DFT results

Calculations on BaPd3Pt2 [P6/mmm, hexagonal] (wavelength: 633, thickness: 10) with PBEsol, from the optical spectrum yield an ωp,intra of 4.26 eV. Calculations on 3R-Ta2CS2 [R-3m, rhombohedral] with r²SCAN, from the optical spectrum yield an ωp,intra of 4.23 eV. Calculations on ordered AuGa0.5Al1.5 [I-42d, tetragonal] with r²SCAN, from the optical spectrum yield an ωp,intra of 7.52 eV. With r²SCAN, from the optical spectrum, we obtain for CaCuGe [P-6m2, hexagonal] an ωp,intra of 5.26 eV. Calculations on Zr6RuTe2 [P-62m, hexagonal] (wavelength: 633, thickness: 10) with r²SCAN, from the optical spectrum yield an ωp,intra of 3.52 eV. Calculations on AcAl2 [P63/mmc, hexagonal] with r²SCAN, from the optical spectrum yield an ωp,intra of 3.96 eV. With r²SCAN, from the optical spectrum, we obtain for SrGa2Al2 [I4/mmm, tetragonal] an ωp,intra of 4.37 eV. With PBEsol, from the optical spectrum, we obtain for MgZnGa [P63mc, hexagonal] (wavelength: 300, thickness: 10) an ωp,intra of 8.06 eV. Calculations on Th3C2Te [P-3m1, trigonal] (wavelength: 633, thickness: 10) with PBEsol, from the optical spectrum yield an ωp,intra of 3.24 eV. With r²SCAN, from the optical spectrum, we obtain for CaMgIn [Pnma, orthorhombic] an ωp,intra of 3.47 eV. With r²SCAN+rVV10, from the optical spectrum, we obtain for AgTaNbS4 [P3m1] an ωp,intra of 2.44 eV. With r²SCAN+rVV10, from the optical spectrum, we obtain for ScZnSi [P-6m2, hexagonal] an ωp,intra of 4.65 eV.